Sr$_2$Ba$_3$CdPb$_2$Te$_8$ (#12) / DFT-r2SCAN (remark: doubtful) / direction-averaged hole mass m$_h$ (harmonic mean): 0.461 mₑ
RbZnP (#194) / DFT-r2SCAN / direction-averaged hole mass m$_h$ (harmonic mean): 0.216 mₑ
K$_2$BeGeCl$_6$ (#146) / DFT-PBEsol (remark: doubtful) / direction-averaged hole mass m$_h$ (harmonic mean): 4.352 mₑ
Hg8S6TeSe (Cm) / HISS / direction-averaged hole mass m$_h$ (harmonic mean): 0.153 mₑ / enthalpy of mixing ΔH$_{mix}$ from the Pm end members Hg$_4$S$_3$Te and Hg$_4$S$_3$Se: 0.604 meV atom⁻¹
Rb$_3$NbSeSTe$_2$ (#8) / r2SCAN+rVV10 / direction-averaged hole mass m$_h$ (harmonic mean): 0.958 mₑ / enthalpy of mixing ΔH$_{mix}$ from the Fmm2 end members Rb$_3$NbSe$_2$Te$_2$ and Rb$_3$NbS$_2$Te$_2$: -1.082 meV atom⁻¹
CuGa$_2$AsSe$_2$ (#36) / vdW-DF (remark: doubtful: the gap is so narrow that the bands may be inverted) / direction-averaged hole mass m$_h$ (harmonic mean): 1.551 mₑ
Cd$_2$GeTe$_4$ (#121) / DFT-r2SCAN (remark: doubtful) / direction-averaged hole mass m$_h$ (harmonic mean): 0.382 mₑ
GaAlS$_3$ (#36), free-standing 2D crystal, 1L nanosheet / PBEsol+D3 / direction-averaged hole mass m$_h$ (harmonic mean): 2.646 mₑ
Ca3In2As4 (C2/m) / MS1 / direction-averaged hole mass m$_h$ (harmonic mean): 0.277 mₑ
Y$_2$O$_2$BrI (#99), free-standing 2D crystal, 2 ML / r2SCAN+D3(BJ)-ATM / direction-averaged hole mass m$_h$ (harmonic mean): 0.500 mₑ
CdZnSi$_2$As$_4$ (#82) / DFT-r2SCAN / direction-averaged hole mass m$_h$ (harmonic mean): 0.202 mₑ / G$_{VRH}$: 40.78 GPa / Young's modulus (Voigt–Reuss–Hill average): 102.9 GPa / c$_{11}$: 111.7 GPa / c$_{12}$: 50.47 GPa / c$_{13}$: 55.26 GPa
MgPb$_2$I$_6$ (#12) / rVV10 / direction-averaged hole mass m$_h$ (harmonic mean): 0.671 mₑ / G$_{VRH}$: 7.16 GPa / Young's modulus (Voigt–Reuss–Hill average): 18.84 GPa / Poisson's ratio (Hill): 0.315
LiRhS$_2$ (#164) / DFT-r2SCAN / direction-averaged hole mass m$_h$ (harmonic mean): 1.218 mₑ
ScIn$_3$GaN$_5$ (#160) / AM05 / direction-averaged hole mass m$_h$ (harmonic mean): 0.545 mₑ
Sr$_6$As$_2$PAt$_3$ (#12) / DFT-PBEsol / direction-averaged hole mass m$_h$ (harmonic mean): 0.489 mₑ / G$_{VRH}$: 17.75 GPa / Young's modulus (Voigt–Reuss–Hill average): 44.35 GPa / largest normal-mode wavenumber at the simulation cell's Brillouin-zone center: 227.3 cm^-1 / enthalpy of mixing ΔH$_{mix}$ from the R$\bar{3}$m end members Sr$_2$PAt and Sr$_2$AsAt: 0.443 meV atom⁻¹ / Poisson's ratio (Hill): 0.249
Rb$_2$Se$_5$ (#12) / revTPSS / direction-averaged hole mass m$_h$ (harmonic mean): 0.579 mₑ
CsHgInCl6 (P312) / OFR2 (remark: doubtful) / direction-averaged hole mass m$_h$ (harmonic mean): 5.006 mₑ
Sr$_4$AsPClBr (#10) / DFT (LDA) (remark: doubtful) / direction-averaged hole mass m$_h$ (harmonic mean): 0.621 mₑ
Ba$_2$V$_2$O$_7$ (#12) / vdW-DF3-opt2 / direction-averaged hole mass m$_h$ (harmonic mean): 2.855 mₑ
ZrAuGa (#216) / r2SCAN+D3(BJ)-ATM / direction-averaged hole mass m$_h$ (harmonic mean): 0.557 mₑ
CsRbPdSe2 (Imm2) / TM / direction-averaged hole mass m$_h$ (harmonic mean): 1.280 mₑ
Ga4SiGeSe2 (I-4) / M06-SX / direction-averaged hole mass m$_h$ (harmonic mean): 0.189 mₑ
LiH2N (C2/c), sheet, 2 layers / r2SCAN+D3(BJ) / direction-averaged hole mass m$_h$ (harmonic mean): 1.033 mₑ
Pb4SnSe2Te3 (Imm2) / HISS (remark: doubtful) / direction-averaged hole mass m$_h$ (harmonic mean): 0.107 mₑ
wurtz-stannite Ag$_2$CdSnS$_4$ / DFT-PBEsol (remark: doubtful: the gap is so narrow that the bands may be inverted) / direction-averaged hole mass m$_h$ (harmonic mean): 0.146 mₑ
Cs$_3$IrH$_6$ (#225) / TM (remark: doubtful) / direction-averaged hole mass m$_h$ (harmonic mean): 9.030 mₑ
ScBiGa$_4$Al$_2$N$_8$ (#6) / DFT-r2SCAN / direction-averaged hole mass m$_h$ (harmonic mean): 0.824 mₑ / median optical transition energy: 6.252 eV / enthalpy of mixing ΔH$_{mix}$ from the Ama2 end members BiGa$_2$AlN$_4$ and ScGa$_2$AlN$_4$: 11.87 meV atom⁻¹
SrYAuSe$_3$ (#11) / DFT (LDA) / direction-averaged hole mass m$_h$ (harmonic mean): 0.311 mₑ
Mg4La4N4SO3 (Cm) / DFT-PBEsol (remark: doubtful) / direction-averaged hole mass m$_h$ (harmonic mean): 1.608 mₑ
Cs2CaMgBi2 (P-4m2) / DFT-r2SCAN / direction-averaged hole mass m$_h$ (harmonic mean): 0.728 mₑ
Cs$_4$Se$_2$Te$_3$S (#1) / DFT-PBEsol (remark: doubtful) / direction-averaged hole mass m$_h$ (harmonic mean): 1.556 mₑ
Ba$_2$Mg$_4$Te$_5$S (#5) / mBEEF / direction-averaged hole mass m$_h$ (harmonic mean): 0.420 mₑ